Calculated properties

r2SCAN+rVV10 run on CaCu5-type SrPt₅(112̄0) surface finished: surface energy = 2.0 J/m2
DFT-r2SCAN run on ScHf₃(101̄2) surface in P6₃/mmc finished: surface energy = 2.0 J/m2
r2SCAN+rVV10 run on GeAs₂S₆(101̄7) surface in R3 finished: surface energy = 0.3 J/m2
DFT-r2SCAN run on Hf2ZnC in P63/mmc, (20-21) surface finished: surface energy = 1.8 J/m2
DFT-r2SCAN run on Ag₂Mg₂F₇(331) surface in Fd3̄m (remark: perhaps lowered by a distortion) finished: surface energy = 0.6 J/m2
DFT-r2SCAN run on Ni4Ga3Si in R3, (10-11) surface, no spin finished: surface energy = 1.5 J/m2
DFT-r2SCAN run on MgMn₂As₂(101̄2) surface in P3̄m1 (remark: may be polar) finished: surface energy = 0.9 J/m2
r2SCAN+rVV10 run on HgCdTeSe in R3m, (11-20) surface finished: surface energy = 0.3 J/m2
DFT-r2SCAN run on La₃ScO₆(0001) surface in R3̄ (remark: perhaps lowered by a distortion) finished: surface energy = 1.0 J/m2
DFT-r2SCAN run on Lu4Al2O9 in P21/c, (20-1) surface finished: surface energy = 1.4 J/m2
DFT-PBEsol run on chalcopyrite ZnGeSb₂(001) surface finished: surface energy = 0.6 J/m2
DFT-r2SCAN run on V₃Zn(210) surface in Pm3̄n finished: surface energy = 2.3 J/m2
DFT-r2SCAN run on Ni₇PdSi₈(021̄) surface in P1̄, spin-paired calculation finished: surface energy = 1.8 J/m2
r2SCAN+rVV10 run on ordered ZnSe₀.₈S₀.₂(100) surface in Imm2 finished: surface energy = 0.6 J/m2
r2SCAN+U run on MnSn(BO₃)₂(101̄4) surface in R3̄ finished: surface energy = 1.0 J/m2
r2SCAN+rVV10 run on LaSc₃S₆(201̄) surface in P2₁/m finished: surface energy = 0.8 J/m2
r2SCAN+rVV10 run on TlBiP₂Se₆(001) surface in P2₁/c finished: surface energy = 0.3 J/m2
DFT-r2SCAN run on CaCo₂Si₂(105) surface in I4/mmm, spin-paired calculation finished: surface energy = 1.6 J/m2
DFT-r2SCAN run on BaY₂F₈ (BYF) in C2/m, (021)-oriented surface finished: surface energy = 0.7 J/m2
DFT-r2SCAN run on Ti5Os in Cmmm, (131) surface finished: surface energy = 2.2 J/m2
DFT-r2SCAN run on Ti₃O₅ (trititanium pentoxide) in C2/m, (110)-oriented surface finished: surface energy = 1.0 J/m2
DFT-r2SCAN run on Li3Mg8Ag in C2/m, (010) surface finished: surface energy = 0.8 J/m2
r2SCAN+rVV10 run on LuWN₂(111) surface in Pnma finished: surface energy = 2.7 J/m2
DFT-r2SCAN run on La₃Cu₂(203̄) surface in C2/m finished: surface energy = 0.8 J/m2